Simulation summary

When CH4 adsorbed on α-quartz SiO2(0001) with 9.7 × 10¹⁴ geminal silanols per cm² (coverage 0.70 per nm², intact) is calculated with HSE06-D3//r2SCAN+rVV10 (remark: the same calculation in r2SCAN+rVV10 missed its lab check), the adsorption energy (negative if bound) is -0.13 eV.